Calculated properties

With PBE0-D3(BJ)//ωB97X-D3(BJ), we obtain for gaseous BHCl2 (name: dichloroborane) a vertical IP of 11.63 eV and an adiabatic ionization potential of 11.08 eV. Calculations on gaseous PFBr2 (name: dibromofluorophosphine) with r²SCAN-D4//ωB97X-D3(BJ) (remark: this method's mean absolute error is over its lab check's limit) yield a vertical IP of 10.03 eV. With PBE0-D3(BJ)//ωB97X-D3(BJ), we obtain for gaseous AgO (name: silver monoxide) (remark: not checked against measurements) a vertical IP of 9.05 eV, an adiabatic ionization potential of 8.93 eV, a VEA of 1.24 eV, an adiabatic EA of 1.28 eV and an anion VDE of 1.34 eV. With r²SCAN-D4//ωB97X-D3(BJ), we obtain for gaseous SiCl(SH) (name: chloro(sulfanyl)silicon) (remark: not checked against measurements) a vertical IP of 9.20 eV, an adiabatic ionization potential of 8.82 eV, a VEA of 0.77 eV, an adiabatic EA of 1.11 eV and an anion VDE of 1.66 eV.